[PBEsol] CdGeIn2O6 [R-3]: lowest Γ-point phonon frequency excluding acoustic modes (imaginary reported as negative) = 90.22 cm-1
[BLYP] R-niobium pentoxide: lowest Γ-point phonon frequency excluding acoustic modes (imaginary reported as negative) = 118.3 cm-1